| Formula | Symmetry | System | Theory | Remark | Work function φ [eV] |
|---|---|---|---|---|---|
| Pu2Ni2Sn | P4/mbm | (100) surface, 7.0 Å film | DFT (PBEsol) | not the ground state | 3.03 |